First-principles data

formula  space group  case  method  remark  result
Ag3PO4  R3c  Ge substituting for P, 1 in 8  r²SCAN  -  unit cell dimension a 8.520 Å; c 10.43 Å; ⟨dNN⟩ (dopant site, 4-fold coordination) 1.765 Å; change in average atomic volume -0.009 %
GdCd₃ intermetallic  P6₃/mmc, no. 194  (101̄0) surface plane, 11.4 Å film  HSE  -  WF 3.19 eV
scandium hafnium phosphide (ScHfP₂)  R3̄m, no. 166  (101̄0) surface plane, 4.2 Å film  optB88-vdW  doubtful: it includes the strain energy of another functional's geometry  surface formation energy 1.63 J/m2
Fe2Ir3Zn  P4/mmm  (101) surface, 10.4 Å film  HSE  doubtful: it includes the strain energy of another functional's geometry  surface formation energy 2.21 J/m2
rubidium lithium rhodium fluoride (RbLiRhF₆)  P312, no. 149  -  HLE16  -  net spin moment 0.11 μB per atom
CrRh2  I41/amd  (001) surface, 11.3 Å film  r²SCAN  doubtful  electronic DOS in a window of about ±0.2 eV centered on the Fermi energy 1.025 states/eV per atom; degree of spin polarisation around EF 33.11 %; maximum atom-resolved spin moment 3.394 μB
SrBiAsO₅  P1̄, no. 2  V_Sr⁰ center, 32-atom cell  HSE  -  calculated maximum gap around the Fermi energy 3.645 eV; calculated energy gap between occupied and unoccupied states 1.165 eV; net spin magnetic moment per cell 0.000 μB; maximum atom-resolved spin moment 0.323 μB
V3Ru4Ni  I4/mmm  (100) surface, 4.2 Å film  HSE  doubtful: it includes the strain energy of another functional's geometry  surface formation energy 2.78 J/m2
copper zinc tin oxide (Cu₂ZnSnO₄)  C2/m, no. 12  Cd_Zn center, 1 in 4  r²SCAN+D3(BJ)-ATM  -  substitution energy E_sub 0.80 eV
TiVPt6  P4/mmm  Cu substituting for Pt (next to 8 Pt and 4 V), 1 in 24  GGA-PBEsol  -  substitution energy E_sub 0.58 eV
Ta₄Nb₃V intermetallic  P4/mmm, no. 123  v_Nb⁰ center (14-fold site), 32-atom cell  r²SCAN+D3(BJ)  -  electronic DOS in a window of about ±0.4 eV centered on the Fermi energy 1.315 states/eV per atom
ordered Mg₀.₂Zn₀.₈Se(100) surface  I4̄, no. 82  9.0 Å film  BEEF-vdW  -  electron affinity 4.61 eV
radium strontium cadmium arsenide (Ra₂SrCd₆As₆)  P3̄1m, no. 162  -  PET-MAD-S 1.6 (machine-learned potential)  -  E_f -0.71 eV atom⁻¹
Zr₂AgIn intermetallic  I4/mmm, no. 139  -  HSE  -  electronic DOS in a window of about ±0.4 eV centered on the Fermi energy 0.786 states/eV per atom
LaIrGeN  -  (100) film, about 10 Å thick (on the ordered crystal's own axes), with Ru for the outermost Ir  r²SCAN  -  electronic DOS in a window of about ±0.2 eV centered on the Fermi energy 0.390 states/eV per atom
Pt₇Cu₄ intermetallic  P1̄, no. 2  -  GGA-PBEsol  -  electronic DOS in a window of about ±0.4 eV centered on the Fermi energy 0.887 states/eV per atom; Hill-averaged shear modulus GH 73.86 GPa; Hill-averaged Young's modulus 201.2 GPa; ν_VRH 0.362; longitudinal wave velocity of the polycrystalline aggregate 4.394 km s⁻¹; S-wave velocity of the polycrystalline material 2.045 km s⁻¹